Simulation summary

Crystal  Space group  Functional  Remark  Formation enthalpy [eV/atom]
CsK2I2Br  #65  MS-PBEl  doubtful: it includes the strain energy of another functional's geometry  -1.66